Q: What does DFT (LDA) give for a sheet of NbOI2-type TaOClI, Cl side up and I side down (with no polar displacement, on the polar form's lattice) (remark: not checked against measurements; it has no polar well)?
A: The ΔE relative to the polar phase is 0.0 meV per 8-atom cell.

Task: estimate the r2SCAN+rVV10 result for a sheet of NbOI2-type NbOClBr, Cl side up and Br side down (in a form with the cell's two metals shifted opposite ways, on the polar form's lattice) (remark: not checked against measurements).
Answer: ΔE relative to the polar phase 7.73 meV per 8-atom cell